DFT results

DD-PBE0 on HSE06 geometries run on wurtzite GaN [P63mc], Sc on Ga's site next to interstitial N, charge 0, spin 1/2, about C1 symmetry, nucleus: Ga with 4 N at 1.91 to 1.95 Å, 2.54 Å from the atom with the most spin (remark: the isotropic part lacks core polarization) finished: Fermi contact term for ⁶⁹Ga = 177 MHz, dipolar hyperfine coupling T(⁶⁹Ga) (A∥ = A_iso + 2T) = 18.9 MHz
PBEsol on HSE06 geometries run on monoclinic gallium sesquioxide, Ir-on-Ga substitution, charge +2, spin 1, on the Ga site with 6 O at a mean 2.00 Å, about Cs symmetry, nucleus: Ga with 6 O at 1.90 to 2.21 Å, 3.17 Å from the atom with the most spin, mean of 2 alike (remark: the isotropic part lacks core polarization) finished: Fermi contact term for ⁶⁹Ga = 25.3 MHz, dipolar hyperfine coupling T(⁶⁹Ga) (A∥ = A_iso + 2T) = 1.62 MHz
DFT-HSE06 run on gallium monoarsenide, Na-on-Ga substitution, charge -1, spin 1/2, about C3v symmetry, nucleus: Ga with 4 As at 2.44 to 2.45 Å, 5.84 Å from the atom with the most spin, mean of 3 alike (remark: the isotropic part lacks core polarization) finished: Fermi contact term for ⁶⁹Ga = 13.0 MHz, dipolar hyperfine coupling T(⁶⁹Ga) (A∥ = A_iso + 2T) = 4.54 MHz